Simulation summary

Calculations on the K6Si2OS6 (010) surface in No. 14 with DFT-r2SCAN yield a surface energy γ of 0.26 J/m2.
With DFT-PBEsol, we obtain for the (111) surface of BaLu2Te4 in Pnma a surface energy γ of 0.60 J/m2.
Calculations on the ordered ScSe0.25S0.75 (010) surface in No. 65 with DFT-r2SCAN yield a surface energy γ of 0.61 J/m2.
Calculations on the (001) surface of Ag2MgSnSe4 in I-42m with r²SCAN+rVV10 yield a surface energy γ of 0.34 J/m2.
With r²SCAN+rVV10, we obtain for the C20H4B2F10 (011) surface in No. 2 a surface energy γ of 0.14 J/m2.
Calculations on the PdRhO2 delafossite (11-20) surface with DFT-r2SCAN yield a surface energy γ of 1.58 J/m2.
Calculations on the (10-11) surface of FeCo6 in R-3 with DFT-r2SCAN yield a surface energy γ of 2.71 J/m2.
With r²SCAN+rVV10, we obtain for the In2AlPS3 (10-1) surface in No. 8 (remark: may be polar) a surface energy γ of 0.61 J/m2.
Calculations on the (10-12) surface of SrMg2Bi2 in P-3m1 with DFT-r2SCAN yield a surface energy γ of 0.56 J/m2.
Calculations on the Sc3Fe2Si3 (010) surface in No. 63 with DFT-r2SCAN yield a surface energy γ of 1.32 J/m2.
Calculations on the (11-23) surface of LaCo4B in P6/mmm with DFT-r2SCAN yield a surface energy γ of 1.81 J/m2.
Calculations on the (100) surface of Li4Al3Cr3Sb2O16 in Cm with r²SCAN+U yield a surface energy γ of 1.16 J/m2.
Calculations on the CaZrGeO5 (110) surface in No. 2 with DFT-r2SCAN yield a surface energy γ of 0.87 J/m2.
With r²SCAN+rVV10, we obtain for the SnSiTe3 (0001) surface in No. 162 a surface energy γ of 0.16 J/m2.
With r²SCAN+rVV10, we obtain for the YF3 (111) surface in No. 221 (remark: perhaps lowered by a distortion) a surface energy γ of 0.78 J/m2.
Calculations on the TaRu3 (20-23) surface in No. 187 with DFT-r2SCAN yield a surface energy γ of 2.74 J/m2.
With DFT-r2SCAN, we obtain for the 6H-BaTcO3 (20-21) surface (remark: may be polar) a surface energy γ of 1.35 J/m2.
With DFT-r2SCAN, we obtain for the Ca2Al3Si (10-11) surface in No. 166 a surface energy γ of 1.03 J/m2.
Calculations on the melilite-type Sr2MgSi2O7 (001) surface with DFT-r2SCAN yield a surface energy γ of 1.17 J/m2.
Calculations on the Ca5Sb3 (11-22) surface in No. 193 with DFT-PBEsol yield a surface energy γ of 0.67 J/m2.
With r²SCAN+rVV10, we obtain for the Cu6I5Br (13-1) surface in No. 8 a surface energy γ of 0.25 J/m2.
With DFT-r2SCAN, we obtain for the As2Se5 (100) surface in No. 43 a surface energy γ of 0.24 J/m2.
With r²SCAN+rVV10, we obtain for the Ac3SiTe2 (103) surface in No. 70 a surface energy γ of 0.66 J/m2.
Calculations on the CrGa4 (210) surface in No. 58 with DFT-r2SCAN yield a surface energy γ of 0.72 J/m2.